Computed values

- WMoS4, sheet: HSE06@PBE computed band gap Eg 2.29 eV
- HoOs2Pb2 in I4/mmm, No. 139, on the lattice of HoOs2Sn2: r2SCAN+rVV10 total magnetic moment per atom 0.72 Bohr magnetons per atom
- rock-salt NbC in Fm-3m, No. 225: LDA mean density of states in a window of roughly ±0.2 eV centred on EF 0.357 states/eV per atom, average vF 8.241 10⁵ m/s, GH 229.1 GPa, VRH Young's modulus 559.5 GPa, elastic stiffness c11 750.8 GPa, elastic stiffness c12 125.7 GPa [experimental value: shear modulus = 200 GPa (cubic, 293 K), Young's modulus = 580 GPa, C11 = 620 GPa (rock salt, single crystal), C12 = 200 GPa (rock salt, single crystal)]
- Mg3Sb2 in P-3m1, -2% biaxial strain in the (10-10) plane: SevenNet-0+D3(BJ) (machine-learned potential) min. optical phonon freq. at Γ (imag. as negative) 77.88 1/cm